Calculations on the YSi/Si(111) contact, with interfacial S with r2SCAN with HSE06 band edges (remark: this method failed its lab check) yield an n-SBH of 0.61 eV and a p-SBH of 0.51 eV. With r2SCAN+rVV10 with HSE06 band edges, we obtain for a film of hexagonal V2AlC(0001) on orthorhombic GdAlO3(100) (remark: this method failed a lab check: a barrier's change between two metals on one substrate; 4f levels left out) an n-SBH of 2.29 eV and a p-SBH of 4.55 eV. Calculations on Sb(0001)/HfGeO4(001) with r2SCAN+rVV10 with HSE06 band edges yield an n-SBH of 1.90 eV. With r2SCAN+rVV10 with HSE06 band edges, we obtain for a film of cubic ScSb(100) on hexagonal MoTe2(0001) (remark: this method failed a lab check: a barrier's change between two metals on one substrate) an n-SBH of 0.30 eV and a p-SBH of 0.91 eV. Calculations on the Ni2Ge/c-BN(001) contact with r2SCAN with HSE06 band edges (remark: this method failed its lab check) yield an n-SBH of 3.29 eV and a p-SBH of 2.49 eV. With r2SCAN with HSE06 band edges, we obtain for the NiAs/AlGaAs2(001) contact (remark: this method failed a lab check: a barrier's change between two contacts on one III–V crystal; this method failed a lab check: a barrier's change between two nitrides or other such compounds on Si or Ge) an n-SBH of 1.02 eV and a p-SBH of 0.72 eV. With r2SCAN+rVV10 with HSE06 band edges, we obtain for Ag(001)/ZnTiO3(10−14) an n-SBH of 1.10 eV. With r2SCAN with HSE06 band edges, we obtain for the Ni3Si/ZnO(10-10) contact (remark: this method failed its lab check) an n-SBH of 0.15 eV and a p-SBH of 2.34 eV. With r2SCAN+rVV10 with HSE06 band edges, we obtain for a film of cubic YMg(100) on orthorhombic Ca2Sn(001) (remark: this method failed a lab check: a barrier's change between two metals on one substrate) an n-SBH of 0.43 eV and a p-SBH of -0.05 eV. With r2SCAN with HSE06 band edges, we obtain for the ScIn3/c-BN(110) contact (remark: this method failed its lab check) an n-SBH of 2.23 eV and a p-SBH of 3.55 eV. Calculations on P63/mmc ZrNi3(10-11) on I-42d ZnCN2(110) with r2SCAN+rVV10 with HSE06 band edges (remark: this method failed a lab check: a barrier's change between two metals on one substrate) yield an n-SBH of 2.39 eV and a p-SBH of 2.53 eV. With r2SCAN+rVV10 with HSE06 band edges, we obtain for a film of hexagonal HfB2(10-11) on rhombohedral B6As(10-11) (remark: this method failed a lab check: a barrier's change between two metals on one substrate) an n-SBH of 1.66 eV and a p-SBH of 1.73 eV.